AM05 predicts that a B-on-C substitution (BC) (next to 5 Al) in rhombohedral Al₄Zr₂C₅ in R3̄m, rhombohedral (1-in-15 replacement) (remark: doubtful: it includes the strain energy of another functional's geometry) has a substitution energy of 2.13 eV.
DFT-PBEsol predicts that a W-on-Mn substitution (WMn) in NaCl-type manganese mononitride (1-in-16 replacement) (remark: not the ground state) has a substitution energy of 0.38 eV.
DFT-PBEsol predicts that a Mo-on-Ni substitution (MoNi) in L12 MnNi₃ in Pm3̄m, cubic (1-in-24 replacement) (remark: doubtful) has a substitution energy of 0.37 eV.
DFT-HSE06 predicts that a Zn-on-In substitution (ZnIn) in monoclinic InAu₂Sb in Pm, monoclinic (1-in-8 replacement) (remark: doubtful: it includes the strain energy of another functional's geometry) has a substitution energy of 0.34 eV.
optB86b-vdW predicts that an In-on-Ti substitution (InTi) in D022 titanium trialuminide (1-in-16 replacement) (remark: doubtful: it includes the strain energy of another functional's geometry) has a substitution energy of 2.93 eV.
r2SCAN+rVV10+SOC predicts that an Ir-on-Ag substitution (IrAg) in orthorhombic silver sesquioxide (Ag₂O₃) in Fdd2, orthorhombic (1-in-12 replacement) (remark: doubtful: it includes the strain energy of another functional's geometry) has a substitution energy of -1.79 eV.
DFT-PBEsol gives P substituting for Bi (site 2 of 2) in La6As2SbBi3 in P-1 (1 in 9) a substitution energy of -0.62 eV.
DFT (LDA) gives a Hg-on-Ga substitution (HgGa) in orthorhombic Sr₅Au₂Ga in Fmmm, orthorhombic (1-in-4 replacement) (remark: doubtful: it includes the strain energy of another functional's geometry) a substitution energy of -0.59 eV.
GAM gives a Co-on-Fe substitution (CoFe) in orthorhombic Zr₃FeN in Cmcm, orthorhombic (1-in-6 replacement) (remark: doubtful: it includes the strain energy of another functional's geometry) a substitution energy of -1.11 eV.
PBEsol+D3(BJ) gives a Ga-on-B substitution (GaB) in tetragonal BSi₂P in I4̄2d, tetragonal (1-in-10 replacement) (remark: doubtful: it includes the strain energy of another functional's geometry) a substitution energy of 1.34 eV.
SevenNet-l3i5 (machine-learned potential) predicts that a C-on-N substitution (CN) (site 2 of 8) in trigonal In₅Ga₂AlN₈ in P3m1, trigonal (1-in-24 replacement) has a substitution energy of 2.39 eV.
DFT-HSE06 predicts that In substituting for Ge in Ge3P4 in P-43m (1 in 24) (remark: doubtful: it includes the strain energy of another functional's geometry) has a substitution energy of 0.69 eV.